Simulation summary

Q: What does MACE-MPA-0+D3(BJ) (machine-learned potential) give for MgZn2O3 (Cc)?
A: The formation energy is -2.00 eV/atom.

Q: What does r²SCAN give for ScGa intermetallic (P2<sub>1</sub>/m, No. 11)?
A: The density of states within about 0.4 eV of the Fermi level is 0.697 states/eV per atom.

Task: estimate the mTASK result for sodium gadolinium selenide (NaGdSe<sub>2</sub>) (R-3m, No. 166) ((0001) in-plane biaxial strain of -1.6%).
Answer: largest spin moment on one atom 6.802 μB

Task: estimate the r²SCAN result for ordered Cs<sub>1.5</sub>Rb<sub>0.5</sub>Se (P-4m2, No. 115).
Answer: static dielectric constant 6.3

Task: estimate the LDA result for sodium silver zirconium selenide (NaAg<sub>3</sub>ZrSe<sub>4</sub>) (P-43m, No. 215).
Answer: formation energy -0.66 eV/atom

Task: estimate the PET-OMAD-S (machine-learned potential) result for gallium aluminum phosphide (Ga<sub>4</sub>Al<sub>3</sub>P<sub>7</sub>) (R3m, No. 160).
Answer: elastic constant C44 38.50 GPa, Poisson's ratio (Hill average) 0.269, Vickers hardness (empirical estimate) 6.641 GPa, longitudinal speed of sound in a polycrystal 6.416 km/s, transverse speed of sound in a polycrystal 3.609 km/s and elastic Debye temperature 438.6 K

Task: estimate the r²SCAN result for Sr<sub>2</sub>SiGeO<sub>6</sub> (P2<sub>1</sub>, No. 4).
Answer: volume 14.6 Å³/atom

Q: What does MN12-SX give for GaAl<sub>3</sub>SeTe<sub>5</sub> (Pm, No. 6)?
A: The theoretical band gap is 0.63 eV.

Task: estimate the PBEsol result for lanthanum scandium indium nitride (LaSc<sub>2</sub>InN) (P4/mmm, No. 123).
Answer: lowest optical phonon at the zone centre (negative if imaginary) 58.69 cm⁻¹, resistivity from phonons at 300 K (in the basal plane) 36.11 μΩ cm, resistivity from phonons at 300 K (along c) 38.85 μΩ cm, electron-phonon coupling constant λ 0.260 and electrons' mean free path at 300 K 6.203 nm

Task: estimate the HSE06 result for cadmium zinc sulfide (Cd<sub>6</sub>ZnS<sub>7</sub>) (R3m, No. 160) (remark: without LO-TO splitting).
Answer: highest zone-center phonon frequency 325 cm-1

Task: estimate the PET-OMat-S (machine-learned potential) result for Zr<sub>2</sub>AuGa intermetallic (Pmmm, No. 47).
Answer: bulk modulus 113 GPa

Q: What does HSE06 give for CdFe<sub>2</sub>SiP (I4mm, No. 107)?
A: The volume is 13.3 Å³/atom.

Task: estimate the r²SCAN result for scandium oxysulfide (P-3m1, No. 164) ([0001] axis strained uniaxially by -1.5%).
Answer: mean transverse strain 0.428 %

Task: estimate the SG4 result for ordered W<sub>2</sub>Al<sub>0.5</sub>Ga<sub>0.5</sub> (Cmmm, No. 65).
Answer: energy of mixing from W2Al and W2Ga in the I4/mmm structure 2.278 meV/atom

Q: What does HISS give for BiSb<sub>3</sub>SeTe<sub>5</sub> (Cm, No. 8)?
A: The theoretical band gap is 0.52 eV.

Q: What does PBEsol give for MgHfZrZn intermetallic (P4mm, No. 99)?
A: The volume is 19.7 Å³/atom.

Task: estimate the r2SCAN+D4 result for Bi<sub>2</sub>S<sub>2</sub>BrI (Pmm2, No. 25).
Answer: volume 33.4 Å³/atom

Task: estimate the PBEsol result for AIS (P3m1, No. 156).
Answer: bulk modulus 75 GPa
As measured, AgInS2 (chalcopyrite, I-42d) has a bulk modulus of 54.1 GPa.

Q: What does QSGW give for rocksalt yttrium mononitride (Fm-3m, No. 225) ([001] axis strained uniaxially by +3%)?
A: The theoretical band gap is 1.36 eV.
In experiments on unstrained YN (Fm-3m), the band gap is 1.5 eV.

Task: estimate the PET-OMat-S+D3(BJ) (machine-learned potential) result for gold aluminum telluride (AuAlTe<sub>2</sub>) (R-3m, No. 166).
Answer: lowest optical phonon at the zone centre (negative if imaginary) 43.01 cm⁻¹

Q: What does r2SCAN+D3(BJ)-ATM give for potassium barium tantalum oxide (KBa<sub>2</sub>TaO<sub>5</sub>) (Immm, No. 71)?
A: The mean electronic relative permittivity is 3.825 and the long-wavelength refractive index (mean over directions) is 1.956.

Task: estimate the HSE06 result for Cs3Ta2NbO9 (Cmmm).
Answer: density 8.024 g/cm³, mean distance to the nearest neighbour 2.217 Å, lattice constant a 5.795 Å, lattice constant b 17.39 Å, lattice constant c 4.098 Å and mean distance from the Cs site to its 12 nearest neighbours 2.898 Å

Q: What does HSE06 give for sodium magnesium antimonide (NaMg<sub>4</sub>Sb<sub>3</sub>) (P4/mmm, No. 123) (at 2 gigapascals) (remark: doubtful: two programs disagree under PBEsol)?
A: The lowest optical phonon at the zone centre (negative if imaginary) is -29.77 cm⁻¹.

Q: What does r2SCAN+D4 give for Na<sub>2</sub>HOBr (P2<sub>1</sub>/m, No. 11)?
A: The formation energy is -1.65 eV/atom.